When a Ga atom occupying a Si lattice site adjacent to an Al atom occupying a Si lattice site (Ga(Si)–Al(Si)) in α-quartz silicon(IV) oxide (charge -1, spin 1/2, about C1 symmetry, nucleus: Si with 4 O at 1.58 to 1.63 Å, 3.67 Å from the atom with the most spin) is calculated with DD-PBE0 on HSE06 geometries, the net unpaired spin inside the atomic Voronoi polyhedron is 0.000 electrons.

When Zr-doped α-Ga2O3 (space group R-3c), 1.56% Zr on the Ga sublattice, 6.5×10²⁰ cm⁻³ (non-SOC calculation, ordered array of neutral impurities, host at its undoped r2SCAN lattice constants) is calculated with LAK on r2SCAN geometries (remark: not checked against measurements), the center of the conduction-band Zr d level relative to the valence band edge is 5.56 eV, the Zr d-band minimum in the conduction band (relative to E_V) is 5.52 eV, the Zr d-level top in the CB (relative to VBM) is 5.60 eV, the occupancy of the Zr d level in the conduction band is 0.0 % and the Zr-projected weight of the Zr d resonance in the conduction band is 73 %.

When inward transport of atomic boron at the NiSi2 (111) facet terminated by silicon (θ_B = 2.0 atoms/nm², lowest surface minimum → lowest subsurface minimum ≤ 2.58 Å deep) is calculated with RPBE + harmonic transition-state theory on rescaled rev-vdW-DF2 geometries and vibrations (remark: not checked against measurements; a lower route may have been missed; rough, as the saddle is mainly a motion of other atoms; the saddle leads to a state with a displaced host atom), the base-10 logarithm of the rate constant in s⁻¹ at 200 °C is 5.4, the base-10 logarithm of the rate constant in s⁻¹ at 300 °C is 6.7 and the base-10 logarithm of the rate constant in s⁻¹ at 400 °C is 7.6.

When a surface Ti atom (bonded to 5 N, and to Co and C of the adsorbate; 0.3 Å above the adsorbate-free surface's top heavy atom) beside the adsorbed product of the step CoCp(CO)2 → Co(C5H5)(CO)* + CO* on bare TiN(100) (coverage 0.86 per nm²) is calculated with r2SCAN+rVV10 (remark: the product may have lower forms), the length of the shortest titanium–nitrogen bond is 2.12 Å, the maximum Ti–N bond length is 2.39 Å, the interatomic distance of the Ti-Co bond (substrate to adsorbate) is 2.37 Å and the interatomic distance of the Ti-C bond (substrate to adsorbate) is 2.52 Å.

We ran rev-vdW-DF2//r2SCAN+rVV10 on the etch step NF3(g) → F (on 1 Ti) + F (on 2 Ti) + NF (on 1 O), which frees NOF, with the surface's Ti-O and Ti-O parted (NF3 breaking its N-F bond) on bare anatase TiO2(101) (1.16 nm² cell) (remark: not checked against measurements) and found that its E_ads before reaction (negative = bound) is -0.30 eV and its energy of reaction, separated reactants to product is -3.68 eV.

When an O atom (bonded to 3 Ga and 1 Zn; to 2 Ga and 1 Zn without the defect; 3.12 Å from the defect) at an O vacancy (charge +2; the missing O was bonded to 2 Ga and 1 Zn; nearest metals Ga at 1.9 Å, Ga at 2.0 Å, Zn at 2.0 Å, Zn at 3.2 Å and Ga at 3.3 Å) in amorphous Ga-Zn mixed oxide with a molar Ga-to-Zn ratio of 2:1 is calculated with HSE06 on r2SCAN geometries (remark: such values missed their lab check; a learned potential made the glass; includes a lasting rearrangement of the glass), the ¹⁷O NMR quadrupolar coupling parameter C_Q is -2.45 MHz.

When a Zn atom (bonded to 4 O; 3.10 Å from the defect) at an O vacancy holding two H (charge +2; as one H on metal and a hydroxyl; the missing O was bonded to 2 In, 1 Ga and 1 Zn; nearest metals Zn at 2.0 Å, In at 2.2 Å, In at 2.3 Å, Ga at 2.5 Å and In at 3.4 Å) in amorphous phase of In-Ga-Zn-O with 1:2:1 cation stoichiometry is calculated with LAK on r2SCAN geometries (remark: such values missed their lab check; a learned potential made the glass), the ⁶⁷Zn quadrupole coupling constant (C_Q) is 33.2 MHz.

We ran HSE06 on an O atom (bonded to 1 Ga at 1.89 Å and 3 Zn at 1.91 to 2.08 Å; 2.9 Å from the defect's centre; 3.8 Å into the amorphous InGaZn4O7 from the interface) at an O vacancy (charge 0; 1.0 Å into the amorphous InGaZn4O7 from the interface) in a stack of all-amorphous Al2O3-on-InGaZn4O7 stack (remark: one small model of the interface; includes a wider rearrangement of the stack; atoms move off their sites) and found that its ground-state intrinsic atomic orbital charge q_IAO of O is -1.16 e.